{"formula": "hexagonal cobalt", "sg": "P6_3/mmc, hexagonal", "case": "step along [-12-10] on the (10-10) surface, unreconstructed, terrace ending in a close pair of planes, one layer high, from the vicinal (40-41) surface with terraces 15.8 Å wide, lowest-energy edge termination in PBEsol, whose least coordinated atom is Co with 8 neighbours", "xc": "LDA on rescaled PBEsol geometries", "remark": "such dipoles came out smaller than the few measured ones", "step dipole moment per period (positive if it lowers the work function) [D]": -0.028}